[rVV10] 3R-indium(II) selenide, +2.25% shear strain between [1-100] and [11-20] (remark: without LO-TO splitting): highest zone-center phonon = 211 cm⁻¹; vs measured: unstrained InSe (γ (3R), R3m): highest zone-centre phonon 225 cm⁻¹ (single crystal, A1 nonpolar mode, Raman scattering)